First-principles data

Compound  Space group  System  Method  Remark  Result
RuPt4  Immm  -  PET-OMat-S (machine-learned potential)  without LO-TO splitting  highest zone-center phonon frequency 180 cm⁻¹
ZnZrO3  R3c, no. 161  In incorporated on the Zn sublattice, 1-in-8 replacement  DFT (PBEsol)  doubtful: the moment doesn't fit the electron count, so bands are partly filled on this k-mesh  net spin moment of the cell 0.894 μB; largest spin moment on one atom 0.281 μB
PdTa2Se5  -  neutral antisite Pd on the Se sublattice (next to 3 Ta) in a sheet, periodic cell with 32 atoms  WC  doubtful  work function 5.0 eV
GeSSe  P-3m1  In substituting for Ge (next to 6 Se), 7.14% In  r2SCAN+D3(BJ)  -  lattice constant a 3.509 Å; lattice constant c 12.11 Å; mean distance from the doped site to its 6 nearest neighbours 2.673 Å; change in volume per atom 1.159 %
Ti3CN2  Immm, no. 71  -  DFT (PBE)  -  volume 10 Å³ per atom
InTaS2Se2  Pm, no. 6  nanosheet, 1-layer slab  DFT (r2SCAN)  doubtful  ionization potential 5.9 eV
InSe  R3m, no. 160  nanosheet, 3-layer-thick film  GLLB-SC  -  mean electron effective mass 0.16 electron masses
ZnTe  -  (110)-oriented slab, slab thickness of about 9 Å  HSE06@PBE  -  electron affinity 3.2 eV
SnSi3  R3, no. 146  As incorporated on the Sn sublattice (site 3 of 3), 1-in-6 replacement  r2SCAN+rVV10  doubtful: it includes the strain energy of another functional's geometry  substitution energy 0.2 eV
RbLi2Au3  P-3m1, no. 164  -  DFT (PBE)  -  theoretical band gap 0.0 eV
Pb3Sn  P63/mmc, no. 194  (0001) surface, film thickness 11.3 Å  PW91  -  work function 3.9 eV
Mo3Se2STe3  -  nanosheet  DFT (r2SCAN)  doubtful: the cell and its end members may not have kept one structure  energy of mixing from MoSeTe and MoSTe as such sheets -3.275 meV/atom
CrSiTe3  -  Fe incorporated on the Cr sublattice in a sheet, 1-in-6 replacement  DFT (r2SCAN)  doubtful  substitution energy 1.6 eV
CuAu-ordered GaAlN2  P-4m2  neutral N vacancy, 32-atom cell  DFT (PBEsol)  -  net spin moment of the cell 0.926 μB; largest spin moment on one atom 0.056 μB
GeSb2Te4  -  sheet  HSE06@PBE  -  theoretical widest gap near the Fermi level 0.646 eV; theoretical gap between filled and empty levels 0.646 eV
Si5GeN8  R-3m, no. 166  -  MACE-MPA-0 (machine-learned potential)  -  volume 9 Å³ per atom
Sr6GaN5  P63/mcm, no. 193  Y incorporated on the Sr sublattice, 1-in-12 replacement  optB88-vdW  -  theoretical gap between filled and empty levels 0.000 eV
C  Fd-3m  (111) surface, 22.7 Å film, hydrogen-capped  DFT (PBEsol)  -  electron affinity 0.8 eV
WTiTeSe3  -  nanosheet  DFT (r2SCAN)  doubtful: it includes the strain energy of another functional's geometry  formation energy -0.7 eV per atom
Ag2CuAl2  Immm, no. 71  -  DFT (PBE)  -  volume 16 Å³ per atom
Sb4SeTe5  C2/m, no. 12  -  PET-OMat-S (machine-learned potential)  doubtful: it relaxed to a cell whose proportions differ from the given one's by over 8%  lowest optical phonon at the zone centre (negative if imaginary) 39.82 cm⁻¹
wurtzite GaSb  -  (11-20) surface, film thickness 4.3 Å  revPBE+D3(BJ)  doubtful: it includes the strain energy of another functional's geometry  surface energy 0.7 J/m²
Si4Sn3Ge  P-43m  -  DFT (PBE)  -  volume 26 Å³ per atom
Li6Cl4IBr  Cmmm, no. 65  -  DFT (LDA)  -  bulk modulus 34 GPa